One CO2 molecule in amorphous SiO2 (densified) (at one cell's bottleneck, in a ring of 10 Si and 10 O atoms, centred 1.97 Å from the nearest atom of the undisturbed glass, closest contact O to O 2.47 Å) was studied in transition-state theory on r2SCAN+rVV10 (remark: not checked against measurements; the glass is a bond-switching model; uncertain by an order of magnitude or more; a real film may be far more permeable), where its common logarithm of that cell's permeation coefficient in mol/(m s Pa) for a dilute gas at 25 °C equals -46.9, its common logarithm of that cell's permeation coefficient in mol/(m s Pa) for a dilute gas at 200 °C equals -35.6, its common logarithm of that cell's permeation coefficient in mol/(m s Pa) for a dilute gas at 400 °C equals -29.8 and its common logarithm of that cell's permeation coefficient in mol/(m s Pa) for a dilute gas at 900 °C equals -23.8.
a slab model of the tetragonal ZrO2 (110) surface (P42/nmc, free-standing, 6 cation layers) (indexed on a 3.6 × 3.6 × 5.2 Å cell, with 1 HCl taken up on each face per 26 Å² cell) was studied in r2SCAN+rVV10 (remark: not checked against measurements; the film left that phase as it relaxed, and what it became depends on the search), where its mean bond distance from surface Cl to its 2 nearest-neighbor cations equals 2.63 Å, its mean net Bader charge of surface Cl coordinated to 2 metal atoms equals -0.66 e, its mean bond distance from surface O to its 2 nearest-neighbor cations equals 1.98 Å, its mean net Bader charge of surface O coordinated to 2 metal atoms equals -1.22 e, its mean bond distance from surface O to its 3 nearest-neighbor cations equals 2.10 Å and its mean net Bader charge of surface O coordinated to 3 metal atoms equals -1.31 e.
Within optB88-vdW//rev-vdW-DF2, the molybdenum (111) surface with adsorbed CN (1.2 nm² cell) (remark: the surface itself rearranges; at best metastable in rev-vdW-DF2; a forced packing, past saturation; lies above a mixture of thinner and denser layers in rev-vdW-DF2) is found to have a Ē_f per adsorbate (θ = 16.6 nm⁻², zero of energy: CH4(g), NH3(g), H2(g)) of 2.11 eV.
An In atom (bonded to 6 O; 3.48 Å from the defect) at an O vacancy holding one H (charge +1; as H on metal; the missing O was bonded to 2 In and 1 Ga; nearest metals In at 2.0 Å, Ga at 2.0 Å, In at 2.1 Å, Ga at 3.0 Å and In at 3.5 Å) in a-InGaZnO4 (low density, 5.24 g/cc) was studied in r²SCAN (remark: such values missed their lab check, which had only other elements; a learned potential made the glass), where its nuclear quadrupole interaction constant C_Q(¹¹⁵In) equals 158 MHz and its asymmetry parameter of the nuclear quadrupole interaction equals 0.20.